Computed values

| Formula | Space group | Case | Theory | Remark | Result |
|---|---|---|---|---|---|
| cubic CeCuBi | F-43m, cubic | - | PET-OMat-S (machine-learned potential) | - | compression modulus 63 GPa |
| GaHO2 | - | isolated sheet, fixed AuHO2 cell | HSEsol | - | CBM depth below vacuum 3.6 eV |
| tin(II) selenide | - | isolated sheet | r2SCAN meta-GGA | doubtful | CBM depth below vacuum 3.9 eV |
| tetragonal Ti2RuFe | P4/mmm, tetragonal | - | DFT (PBEsol) | - | ΔE_f -0.6 eV/atom |